First-principles data

the reaction Ru(EtCp)(dmpd)* → Ru(cyclo[C(CHCH3)CHCHCHCH])(dmpd)* + H* on Ru(0001) precovered with 1.3 dmpd per nm² (1.59 nm² cell, dmpd: 2,4-dimethylpentadienyl) was studied in harmonic transition-state theory on rev-vdW-DF2 (remark: this method missed its lab check on clean surfaces' barriers; may be too fast, as any rise to the separated fragments isn't counted), where its log10 of the forward rate coefficient in s⁻¹ at 200 °C equals 8.5, its log10 of the forward rate coefficient in s⁻¹ at 300 °C equals 9.3 and its log10 of the forward rate coefficient in s⁻¹ at 400 °C equals 9.8.

Bi solute at the Σ9(221)[1-10] STGB in fcc Al (one Al atom replaced by solute per 0.96 nm² of GB, 1.8 Å from the boundary plane) was studied in r2SCAN (remark: this method missed its lab check), where its segregation energy ΔE_seg from a bulk Al substitutional site (negative if bound) equals -0.72 eV.

Within ωB97X-D3(BJ), the reactant complex of the gas-phase ligand exchange NbH3Cp2 + Al(CH3)3 → NbH2(CH3)Cp2 + AlH(CH3)2 (singlet) is found to have a Nb–H separation for the bond that undergoes scission in the reaction of 1.76 angstrom, a Nb-H Mayer bond order (bond broken by the reaction) of 0.67, an Al–C separation for the bond that undergoes scission in the reaction of 1.98 angstrom, an Al-C Mayer bond order (bond broken by the reaction) of 1.05, a r_Nb–C (bond formed during the reaction) of 4.00 angstrom and a niobium-carbon bond order from Mayer analysis for the bond that the reaction forms of 0.00.

LaIr2B2C [I4/mmm] (cell and coordinates from the r²SCAN meta-GGA) was studied in LAK + Boltzmann transport with a constant mean free path (remark: the same calculation in r2SCAN missed its lab check), where its normal Hall coefficient at 295 K (low field along a, negative for n-type conduction) equals 3.50 ×10⁻¹⁰ m³/C, its ordinary weak-field Hall coefficient at 295 K with the field along the c axis (negative for electron-like carriers) equals 2.24 ×10⁻¹⁰ m³/C and its ordinary Hall effect (OHE) coefficient averaged over orientations at 295 K (weak field, negative for electrons) equals 3.08 ×10⁻¹⁰ m³/C.

a polar o-phase (Pca21) ZrO2 (010) film with 6 layers of metal ions and vacuum on both sides (polar axis: c, adsorbed H2O: 2 per face, cell area: 27 Å²) was studied in r²SCAN+rVV10 (remark: not checked against measurements), where its cation Bader charge averaged over cation layer 1 on both sides (layer 1 = outermost) equals 2.69 e, its cation Bader charge averaged over cation layer 2 on both sides (layer 1 = outermost) equals 2.68 e and its cation Bader charge averaged over cation layer 3 on both sides (layer 1 = outermost) equals 2.68 e.

Within rev-vdW-DF2 with spin-orbit coupling, AbA/CaC/AbA-stacked 3-layer WSe2 (stacking read from the bottom up, capitals denote anions, electrostatically doped in a symmetric double-gate geometry, carrier temperature 300 K, ions clamped) (remark: not checked against measurements; rough if the carriers fill a light pocket) is found to have a Fermi level relative to the valence band maximum at a hole density of 3×10¹³ cm⁻² of -65 meV, a Fermi level relative to the valence band maximum at a hole density of 1×10¹³ cm⁻² of -15 meV, a Fermi level relative to the valence band maximum at a hole density of 0.3×10¹³ cm⁻² of 25 meV, a height of the Fermi level above the bottom of the conduction band at 0.3×10¹³ electrons per square centimeter of -43 meV, a height of the Fermi level above the bottom of the conduction band at 1×10¹³ electrons per square centimeter of -6 meV and a height of the Fermi level above the bottom of the conduction band at 3×10¹³ electrons per square centimeter of 39 meV.

Chlorine at the tellurium position (Cl_Te) in α-Sb2Te3 (Wyckoff 3a site, 6-fold coordinated by Sb, mean neighbour distance 3.17 Å) was studied in HSE06, where its distance between Cl and its nearest neighbor Sb in the +1 charge state equals 3.18 angstrom and its displacement of Cl from the lattice site in charge state +1 equals 0.02 angstrom.

The etch reaction GaF3(s) + H(Me2amd)(g) → GaF2(Me2amd)(g) + HF(g) (Me2amd = N,N'-dimethylacetamidinate) of periodic bulk crystal of GaF3 [R-3c] was studied in ωB97M-V//r²SCAN+rVV10 (remark: only r2SCAN+rVV10 has a lab check's verdict), where its overall energy of reaction per atom etched equals 2.03 eV.

an extra Ti atom in amorphous Ti42C17N41 (relaxed from the largest voids, mean over sites) was studied in r2SCAN (remark: a learned potential made the glass), where its Bader partial charge of titanium at the transition state of the lowest-activation-energy hop equals 1.71 e, its volume enclosed by the zero-flux surfaces around Ti at the lowest-barrier hop's saddle point equals 9.9 Å³, its local magnetic moment of Ti at the transition state of the lowest-barrier jump equals 0.1 μ_B and its nearest-neighbor distance of Ti at the saddle point of the lowest-barrier hop equals 1.96 angstrom.

Within HSE06 + Boltzmann transport with a constant mean free path, L12 Zr3Al (cell and coordinates from the r²SCAN meta-GGA) (remark: not checked against measurements) is found to have a three-axis average of the transverse orbital MR at a field-mean free path product of 100 T nm of 1.4 %, a three-axis average of the transverse orbital MR at a field-mean free path product of 1000 T nm of 36 %, a relative resistivity change from orbital motion in a longitudinal magnetic field, averaged over three axes at Bℓ = 100 T nm of 0.78 % and a relative resistivity change from orbital motion in a longitudinal magnetic field, averaged over three axes at Bℓ = 1000 T nm of 11 %.

An O atom (bonded to 1 In, 1 Ga and 2 Zn; 3.07 Å from the defect) at an O vacancy holding one H (charge -1; as H on metal; the missing O was bonded to 2 In, 1 Ga and 1 Zn; nearest metals Zn at 1.9 Å, Ga at 2.0 Å, In at 2.6 Å, In at 2.8 Å and Ga at 3.2 Å) in InGaZnO4 in a low-density amorphous state at 5.53 g/cm³ was studied in r2SCAN (remark: not checked against measurements; a learned potential made the glass; metals trap two of the electrons, and in HSE06 such forms are almost never as stable as charge +1; without the cell's charged background, about 0.2 eV higher per unit of positive charge; with the core hole its sign may differ), where its initial-state contribution to the O 1s binding energy shift from the average over O atoms in the defect-free film equals 0.65 eV and its initial-state O 1s core-level shift (CLS) from the same atom's binding energy in the pristine structure equals 0.10 eV.

defect-free O site near the all-amorphous interface of HfO2 on In3GaZn2O8 (6.6 Å into the amorphous In3GaZn2O8 from interface 2, total charge +1, reaction: O-H → H on another O, sought towards the channel's middle) was studied in HSE06 + transition-state theory with a kT/h prefactor (remark: one path at one site in one model; may include a change elsewhere in the stack; not checked against measurements), where its log₁₀ of the forward reaction rate (s⁻¹) including zero-point energy at 125 °C equals -4.1, its log₁₀ of the forward reaction rate (s⁻¹) including zero-point energy at 400 °C equals 3.1, its zero-point-corrected log10 of the reverse reaction rate in s⁻¹ at 125 °C equals -4.4 and its zero-point-corrected log10 of the reverse reaction rate in s⁻¹ at 400 °C equals 2.9.

the gas-phase electron-impact dissociative ionization CF3CH2 + e⁻ → H⁺ + CF3CH + 2e⁻ (parent molecule: 2,2,2-trifluoroethyl radical) was studied in CCSD(T)//ωB97X-D3(BJ) (remark: not checked against measurements), where its Eth (thermochemical, 0 K) equals 18.38 eV.

the gas-phase unimolecular decomposition of the SiH3Br cation to SiH3 + Br⁺ was studied in ωB97M-V//ωB97X-D3(BJ) (remark: not checked against measurements), where its energy of dissociation at 0 K equals 5.15 eV.

Within scalar-relativistic Hartree-Fock, a pair of neutral Zn and Se atoms in vacuum (lowest state found, impact parameter b = 0, vs. Ecm) (remark: not checked against measurements) is found to have a closest-approach distance at 1000 eV of 0.582 angstrom and a closest-approach distance at 3000 eV of 0.4045 angstrom.

Within r²SCAN+rVV10//rev-vdW-DF2, the dissociation of SiH2OCH(CH2N(CH3)2)(CH3)* into SiHOCH(CH2N(CH3)2)(CH3)* and H* on Ni(111) (remark: the same calculation in rev-vdW-DF2 missed its lab check) is found to have an activation energy from the adsorbed reactant of 0.07 eV.